First-principles data

pristine W(110), reaction [C4H9S]* + MoO2Cl2 → Cl* + [C4H9S]MoO2Cl* at a full inhibitor layer of butanethiol (bound by BuSH → C4H9S* + ½ H2; 6.1 per nm²), 1.48 nm² supercell, gas pressure 10 Pa by transition-state theory on r2SCAN+rVV10 (remark: not checked against measurements; from a constrained structure, not a true saddle; the top may be a constrained point on the way into the layer; with estimated vibrations) → common logarithm of the rate coefficient for the reverse process (per second) at 400 °C -6.9, base-10 logarithm of the reactive sticking coefficient, 400 °C -16.1
Si(100)-(2×1), with one H on each dimer atom, carrying the product of MoOCl4 → MoOCl3* + Cl* (opening one of the surface's Si-Si bonds), reaction MoCl3(μ-O)* + H2 → MoHCl2(μ-O)* + HCl, 1.18 nm² supercell, gas pressure 10 Pa by transition-state theory on HSE06-D3(BJ)//r2SCAN+rVV10 (remark: not checked against measurements; a lower path may exist; other bonds change too; the precursor's own reaction is doubtful) → common logarithm of the rate coefficient for the reverse process (per second) at 250 °C 7.7
wurtzite CoO(0001) with 5.7 bridging OH per nm² (a model of cobalt's native oxide), reaction MoCl5 → MoCl4* + Cl* at a full inhibitor layer of 3-hexyne (bound by hexyne + H* → C6H11*; 2.8 per nm²), 1.40 nm² cell, gas at 10 Pa by transition-state theory on HSE06-D3(BJ)//r2SCAN+rVV10 (remark: not checked against measurements; from a constrained structure, not a true saddle; its electronic state is in doubt; with estimated vibrations) → common logarithm of the rate coefficient for the reverse process (per second) at 400 °C 3.3
bare TiN(100), reaction Ru(tmm)(CO)3 → Ru(tmm)(CO)2* + CO* (Ru(tmm)(CO)3 = tricarbonyl(trimethylenemethane)ruthenium) at a full inhibitor layer of isopropanol (bound by iPrOH → C3H7O* + ½ H2; 5.0 per nm²), less one molecule per cell,, 1.78 nm² cell, gas at 10 Pa by transition-state theory on rev-vdW-DF2//r2SCAN+rVV10 (remark: not checked against measurements; from a constrained structure, not a true saddle; the top may be a constrained point on the way into the layer; with estimated vibrations) → common logarithm of the rate coefficient for the reverse process (per second) at 250 °C 7.2
amorphous Al2O3 surface with an OH density of 7.2 nm⁻², reaction O-H* + Hf(OiPr)4 → O-Hf(OiPr)3* + iPrOH (Hf(OiPr)4 = tetraisopropoxohafnium), 2.22 nm² supercell, gas pressure 10 Pa by transition-state theory on rev-vdW-DF2//r2SCAN+rVV10 (remark: this method missed its lab check on sticking probabilities; a lower path may exist; one patch of a glass that a learned potential made; the slab has a lower form) → common logarithm of the rate coefficient for the reverse process (per second) at 250 °C 9.9
hydroxyl-covered hexagonal La2O3(0001) (OH coverage 10.0 nm⁻²), reaction O-H* + Ru(EtCp)2 → O-Ru(EtCp)* + EtCpH (Ru(EtCp)2 = bis(ethylcyclopentadienyl)ruthenium) at a full inhibitor layer of aniline (bound by aniline + OH* → C6H6N* + H2O; 3.3 per nm²), less one molecule per cell,, 1.20 nm² supercell, gas pressure 10 Pa by transition-state theory on rev-vdW-DF2//r2SCAN+rVV10 (remark: not checked against measurements; other bonds change too; the slab has a lower form; the surface has many forms, and lower ones may exist; with estimated vibrations) → common logarithm of the rate coefficient for the reverse process (per second) at 250 °C 10.8
pristine Mo(110), reaction Ru(cymene)(chd) → C16H21Ru* + H* (by C-H scission; Ru(cymene)(chd) = (1,3-cyclohexadiene)(p-cymene)ruthenium), 1.12 nm² supercell, gas pressure 10 Pa by transition-state theory on r2SCAN+rVV10 (remark: this method missed its lab check on sticking probabilities; crowded by its periodic images) → common logarithm of the rate coefficient for the reverse process (per second) at 250 °C 10.0, base-10 logarithm of the reactive sticking coefficient, 250 °C 0.0
pristine Cu(111), reaction C4H11O3Si* + H2 → Si(nBu)(OH)3 + H* at a full inhibitor layer of butyltrihydroxysilane (bound by Si(nBu)(OH)3 → SiC4H11O3* + ½ H2; 5.4 per nm²), 1.48 nm² supercell, gas pressure 10 Pa by transition-state theory on rev-vdW-DF2//r2SCAN+rVV10 (remark: r2SCAN+rVV10 missed its lab check on layers' densities and losses; may be too slow, as its settled product isn't used; the reference surface relaxed to a lower form; the saddle may be that of another motion; the top comes before the co-reactant splits) → common logarithm of the rate coefficient for the reverse process (per second) at 250 °C 5.4, base-10 logarithm of the reactive sticking coefficient, 250 °C -15.4
Ru(0001) with a (2×2) overlayer of 0.25 ML O in hcp hollow sites, reaction HfCp(NMe2)3 → C11H22HfN3* + H* (by C-H scission, on the surface's metal atoms; HfCp(NMe2)3 = (cyclopentadienyl)tris(dimethylamido)hafnium), 1.01 nm² supercell, gas pressure 10 Pa by transition-state theory on rev-vdW-DF2//r2SCAN+rVV10 (remark: this method missed its lab check on sticking probabilities; crowded by its periodic images; with estimated vibrations) → common logarithm of the rate coefficient for the reverse process (per second) at 250 °C 10.7, base-10 logarithm of the reactive sticking coefficient, 250 °C 0.0
Cl-terminated monoclinic HfO2(-111) (2.3 terminal and 6.9 bridging Cl nm⁻²), reaction Mo(PhEt)2 → Mo(PhEt)* + PhEt (Mo(PhEt)2 = bis(ethylbenzene)molybdenum), 1.31 nm² supercell, gas pressure 10 Pa by transition-state theory on HSE06-D3(BJ)//r2SCAN+rVV10 (remark: r2SCAN+rVV10 missed its lab check on sticking probabilities; a lower path may exist; a spin crossing wasn't calculated; includes the strain of a crowded layer; the saddle may be that of another motion) → common logarithm of the rate coefficient for the reverse process (per second) at 250 °C 6.0, base-10 logarithm of the reactive sticking coefficient, 250 °C -11.6
NH2/NH-terminated amorphous Si3N4 (4.3 NH2/nm², 4.3 NH/nm²), reaction N-H* + Hf(NMe2)4 → N-Hf(NMe2)3* + HNMe2 (Hf(NMe2)4 = tetrakis(dimethylamido)hafnium) at a full inhibitor layer of pinacolborane (bound by HBpin + H* → BC6H12O2* + H2; 1.7 per nm²), less one molecule per cell,, 1.16 nm² supercell, gas pressure 10 Pa by transition-state theory on optB88-vdW//r2SCAN+rVV10 (remark: not checked against measurements; its edge-sharing tetrahedra may be unusually reactive; one patch of a glass that a learned potential made; the slab has a lower form; with estimated vibrations) → common logarithm of the rate coefficient for the reverse process (per second) at 250 °C 11.0, base-10 logarithm of the reactive sticking coefficient, 250 °C -0.5
pristine Pt(111), reaction C5H7O2* + H2O → Hacac + OH* at a full inhibitor layer of acetylacetone (enol) (bound by Hacac → C5H7O2* + ½ H2; 2.4 per nm²), 1.67 nm² supercell, gas pressure 10 Pa by transition-state theory on optB88-vdW//r2SCAN+rVV10 (remark: r2SCAN+rVV10 missed its lab check on layers' densities and losses; a higher saddle may lie on the way; other bonds change too) → common logarithm of the rate coefficient for the reverse process (per second) at 250 °C 5.1
bare Co(0001), reaction C4H7O* → C3H7* + CO* at a full inhibitor layer of butanal (bound by butanal → C4H7O* + ½ H2; 6.1 per nm²), 1.47 nm² cell by transition-state theory on rev-vdW-DF2//r2SCAN+rVV10 (remark: r2SCAN+rVV10 missed its lab check on layers' densities and losses; the products may lie far above their lowest places; with estimated vibrations) → common logarithm of the rate coefficient for the reverse process (per second) at 250 °C 5.7
α-cristobalite SiO2(101) with a surface Si-H density of 4.9 nm⁻², reaction Si-H* + Mo(PhEt)2 → Si-Mo(PhEt)(PhEt·H)* (Mo(PhEt)2 = bis(ethylbenzene)molybdenum), 1.63 nm² supercell, gas pressure 10 Pa by transition-state theory on rev-vdW-DF2//r2SCAN+rVV10 (remark: this method missed its lab check on sticking probabilities; a lower path may exist; the path runs on past a lower product; the saddle may be that of another motion; with estimated vibrations) → common logarithm of the rate coefficient for the reverse process (per second) at 250 °C 9.6
hydroxylated monoclinic ZrO2(-111), with 4.5 bridging OH per nm², carrying the product of O-H* + Ru(EtCp)(dmpd) → O-Ru(EtCp)* + Hdmpd, reaction Ru(EtCp)* + H2 → RuH(EtCp)* + H* (with that H on an atom that held the fragment), 1.33 nm² supercell, gas pressure 10 Pa by transition-state theory on rev-vdW-DF2//r2SCAN+rVV10 (remark: not checked against measurements; a barrierless path may exist; the reference surface relaxed to a lower form; the surface rearranged as it relaxed; with estimated vibrations) → common logarithm of the rate coefficient for the reverse process (per second) at 250 °C 5.1
amorphous MoO3 with 4.1 × 10¹⁴ OH/cm² (model of Mo native oxide), reaction O-H* + Ru(tmm)(CO)3 → O-Ru(CO)3(tmm·H)* (Ru(tmm)(CO)3 = tricarbonyl(trimethylenemethane)ruthenium) at a full inhibitor layer of aniline (bound by aniline + OH* → C6H6N* + H2O; 2.7 per nm²), less one molecule per cell,, 1.46 nm² supercell, gas pressure 10 Pa by transition-state theory on HSE06-D3(BJ)//r2SCAN+rVV10 (remark: not checked against measurements; a structure isn't fully relaxed; from a constrained structure, not a true saddle; one patch of a glass that a learned potential made; with estimated vibrations) → common logarithm of the rate coefficient for the reverse process (per second) at 250 °C 7.4